Simulation summary

## InSbSTe2 (space group R3m), sheet, 3 layers
PBEsol+D3 results
remark: doubtful
electron affinity: 4.91 eV

## HP3-SiS₂(110), 9.5 Å film
DFT (PBE) results
electron affinity: 4.29 eV

## GaBP₂(112̄0) (space group No. 156), 8.8 Å film
HSE06@PBE results
electron affinity: 4.00 eV

## FeScCl₆ (space group No. 146), atomically thin sheet, 2 layers
DFT-LDA results
electron affinity: 6.78 eV

## TiPI (space group No. 156), atomically thin sheet, 1 layer
DFT-LDA results
remark: doubtful
electron affinity: 3.95 eV

## TaBa₂LaO₆(010) (space group No. 12), 12.1 Å film
DFT (PBEsol) results
electron affinity: 2.46 eV

## Li2O (space group Fm-3m), (111) surface, 7.9 Å film
PBE+D3(BJ) results
electron affinity: 0.98 eV

## TaAs (space group I41md), (100) surface, 3.5 Å film
DFT (PBEsol) results
electron affinity: 4.85 eV

## Ga₂AsSb(010) (space group No. 26), 14.6 Å film
DFT (PBE) results
electron affinity: 4.27 eV

## WS₂, neutral S vacancy (V_S) in a sheet, 36-atom cell
hybrid DFT (HSE06) results
electron affinity: 4.14 eV

## PbSiGe2 (space group R3m), (11-20) surface, 4.2 Å film
DFT (PBEsol) results
electron affinity: 4.42 eV

## RuTiTe(110) (space group No. 216), 4.3 Å film
DFT (r2SCAN) results
electron affinity: 3.81 eV

## GeSb2S2Te2, sheet
DFT (PBEsol) results
remark: doubtful
electron affinity: 5.06 eV

## Ge₂NBr (space group No. 31), atomically thin sheet, 2 layers
DFT-LDA results
electron affinity: 4.76 eV

## massicot (PbO), atomically thin sheet, 2 layers
PBE+D3(BJ) results
electron affinity: 2.34 eV

## alpha-cristobalite-like CO₂(100), 8.0 Å film
PBE0@PBE results
electron affinity: 2.55 eV